DFT results

amorphous InGaZnO4 of low density (5.24 g/cm³), O atom (bonded to 2 Ga and 1 Zn; 2.95 Å from the defect) at an O vacancy holding one H (charge +1; as H on metal; the missing O was bonded to 2 Ga and 1 Zn; nearest metals Ga at 1.8 Å, Zn at 2.0 Å, Ga at 2.7 Å, Zn at 3.1 Å and Zn at 3.6 Å) by r2SCAN meta-GGA (remark: such values missed their lab check; a learned potential made the glass) → ¹⁷O quadrupole coupling constant (C_Q) -5.22 MHz, EFG asymmetry parameter η 0.73